Task: estimate the RS-DDH result for K₃TaNb₂O₉ [#6].
Answer: computed widest gap near the Fermi level 3.975 eV and computed gap between filled and empty levels 3.975 eV

Q: What does r2SCAN+D3(BJ)-ATM give for a neutral missing P atom (site 3 of 4) in Al₅P₄Sb [#8] (periodic cell with 50 atoms)?
A: The computed widest gap near the Fermi level is 0.447 eV and the computed gap between filled and empty levels is 0.447 eV.